DFT results

Crystal, Symmetry, Case, Functional, Remark, Result, experimental value
Ag2ZnPbTe4, I-42m, at 4 GPa, HSE06 hybrid DFT, -, mean atomic volume 30.5 Å^3/atom, -
ordered TlBr₀.₆I₀.₄, C2/m, -, DFT (PBEsol), -, ⟨ε∞⟩ 5.727; mean long-wavelength refractive index 2.393, -
InGa₂AlP₄, C2/m, constrained to the InGa₂AlAs₄ lattice, r2SCAN meta-GGA, -, lowest optical phonon frequency at Γ (imaginary shown as negative) -106.7 cm-1, -
BaCu₂Sn, R3̄m, -, HSE06 hybrid DFT, without LO-TO splitting, ω_max(Γ) 182 cm-1, -
MnCo₅Pt₂, I4/mmm, -, PBEsol+DMFT, -, maximum long-time d-shell magnetic moment in the paramagnetic phase 3.314 μ_B; largest instantaneous d-shell magnetic moment 3.540 μ_B, -
CsGaF₄, P4/mmm, -, r2SCAN meta-GGA, -, direction-averaged hole mass mh (harmonic mean) 2.217 mₑ, -
Sr2Ir3Cu, R-3m, -, PET-OMat-S (machine-learned potential), -, incompressibility 119 GPa, -
orthorhombic KNbO₃, -, (001)-plane biaxial strain: +1.2%, r2SCAN meta-GGA, -, lowest optical phonon frequency at Γ (imaginary shown as negative) -163.1 cm-1; ⟨ε∞⟩ 4.902; mean long-wavelength refractive index 2.214, "unstrained KNbO3 (Amm2): electronic permittivity 4.5 (single crystal, at 1060 nm, square of refractive index at 1.06 um), refractive index 2.33 (at 633 nm)"
Ga₂BiSb, P4̄m2, -, DFT (PBEsol), -, calculated E_gap 0.00 eV, -
Cu₂ZnGeTe₄, I4̄2m, +0.75% uniaxial deformation along [100], DFT (PBEsol), -, mean atomic volume 26.6 Å^3/atom, -
KNaTiF₆, P312, (101̄0)-plane biaxial strain: +3%, DFT-LDA, -, "calculated direct gap Eg,dir 5.011 eV", -
Ti4Ta3VMn2, Amm2, -, BLYP, doubtful: it includes the strain energy of another functional's geometry, ΔH_mix relative to Ti₂V₂Mn (I4/mmm) and Ti₂Ta₂Mn (I4/mmm) 36.23 meV atom⁻¹, -